Calculated properties

With r²SCAN+U, we obtain for Cd2Mn3O8 in C2/m (remark: the magnetic order is undecided) a largest atomic moment of 2.67 μB, a magnetisation of 0.72 T and a lead of parallel spins over the best other order of 0.0 meV per magnetic atom. With r²SCAN+U fit to orders, Monte Carlo, we obtain for the chromium molybdenum oxide Cr$_3$MoO$_8$ in P2 (transition: Curie) a Curie temperature by the fit to orders of 245 K. Calculations on manganese ferrite (MnFe$_2$O$_4$) in R3m (transition: Curie) with r²SCAN disordered spins, mean field yield a mean-field Curie temperature from disordered spins of 1250 K. Calculations on cubic perovskite RbHgF$_3$ with r2SCAN yield a magnetic moment of 0.0 μB per atom. With DD-RSH-CAM with spin-orbit coupling, we obtain for monoclinic thallium gallium disulfide a computed excess of the least direct gap over the band gap by DD-RSH-CAM of 0.08 eV. With r2SCAN, we obtain for orthorhombic cobalt diselenide in Pnnm a largest atomic moment of 1.12 μB, a magnetisation of 0.22 T, a size of the spin polarisation at Fermi level of 100 % and a lead of parallel spins over the best other order of 68 meV per magnetic atom. With r2SCAN, we obtain for Ba2Ga2Rh2F3 in P4/nmm a shear modulus of 36 GPa and a Young's modulus of 94 GPa. With r²SCAN+rVV10, we obtain for aluminum metaphosphate (AlP$_3$O$_9$) in R$\bar{3}$ a formation energy of -2.5 eV per atom.